DFT results

Formula  Symmetry  System  Functional  Remark  Highest phonon wavenumber at q = 0 (without LO–TO splitting) [1/cm]  experimental value
dipotassium ditelluride  Pbam  ε_biax = -2.4% in the (001) plane  r²SCAN  without LO-TO splitting  157  -
ordered Sn0.2Si0.8C  Imm2  -  r²SCAN  without LO-TO splitting  876  -
rhombohedral graphite (carbon)  -  [1-100]–[11-20] shear strain: +2.25%  GFN1-xTB (tight binding)  without LO-TO splitting  1514  unstrained C (diamond, Fd-3m): highest zone-centre phonon = 1332 cm⁻¹ (single crystal, T2g, Raman)
D022 niobium trialuminide  I4/mmm  ε_biax = -1.6% in the (110) plane  optB88-vdW  without LO-TO splitting  361  -